Calculations on Cd interstitial migration in dititanium nitride (Ti2N) (space group P42/mnm, No. 136) with r2SCAN meta-GGA yield a magnetic moment of Cd (at the transition state) of 0 μB, a relaxation volume (at the transition state) of 17.4 Å³, a shortest Cd-Ti distance (at the transition state) of 2.35 Å and a shortest Cd-N distance (at the transition state) of 2.55 Å.